Calculated properties

Calculations on the Bi₁₂RhTa₂ReO₂₈ (0 0 1) surface (P1) with r²SCAN yield a surface formation energy of 0.62 J/m². Calculations on LaMoO₃ (Pnma) with r²SCAN+U yield a modulus of rigidity (G) of 69 GPa and a Young's modulus E of 183 GPa. With r²SCAN, we obtain for lithium thiogallate (LiGaS₂) (Pna2₁) a formation enthalpy of -1.19 eV per atom. With r²SCAN, we obtain for the Ti₆CCl₁₄ (0 1 0) surface (Cmce) (remark: on (010), nearest to Cl and Ti) a H₂ dissociation barrier relative to the adsorbed molecule at the r2SCAN level of 1.60 eV, an Ea(H₂(g) dissociative adsorption, r2SCAN) of 1.43 eV, an EFS(H₂ dissociation, adjacent fragments, r²SCAN) of 1.25 eV and a transition-state (TS) energy for H₂ splitting at the r2SCAN level of 1.43 eV. Calculations on Ti₃MoAl₂ (P3̄m1) with r²SCAN yield an average vacancy-set energy of 2.24 eV. With rev-vdW-DF2, we obtain for WMoS₄ (Amm2) an average volume per atom of 18.0 Å³/atom. With PET-MAD, on structures that it relaxed and DFT didn't, we obtain for the (001) surface of BaTaN2 (P4/nmm) (remark: on (001), N next to Ba, H to N) a MLIP energy of adjacent coadsorbed NH₃ fragments (MLIP-relaxed structures) of -0.48 eV. With rev-vdW-DF2, we obtain for Mo₂Te₃ (C2/m) an average volume per atom of 24.8 Å³/atom. Calculations on weberite-type La3TaO7 (Cmcm) with HSE06 yield a calculated minimum direct energy gap of 5.39 eV. When it is measured, the band gap is 4.6 eV (orthorhombic weberite). Calculations on the (211) surface of BeZnSn2As4 (I-4) with r²SCAN yield a surface formation energy of 0.74 J/m². With r²SCAN+rVV10, we obtain for KNaMgSnSe₄ (P4̄2c) a Wulff-averaged surface energy of 0.39 J/m², a largest {hkl} Wulff area fraction of 46 %, an equilibrium morphology flatness of 1, an equilibrium crystal shape (ECS) elongation of 2.15, an equilibrium morphology sphericity of 0.87 and a 5 nm particle formation energy of -1.023 eV per atom. Calculations on the NaCaSiTe₃ (0 0 1) surface (C2/m) with r²SCAN yield a surface formation energy of 0.22 J/m².